Computed values

compound & space group & functional & e$_{33}$,max [C m⁻²] & maximum longitudinal piezoelectric coefficient d$_{33}$ [pC/N] & g$_{33}$,max [mV m/N] & maximum shear-mode piezoelectric charge coefficient [pC/N] & hydrostatic piezoelectric coefficient d$_h$ [pC/N] & maximum thickness-mode coupling k_t² for longitudinal bulk acoustic waves [%] \\
\hline
Li$_2$HgCl$_4$ & I$\bar{4}$2m, tetragonal & DFT (LDA) & 0.41 & 22.7 & 325.1 & 53.3 & 0.0 & 8.9 \\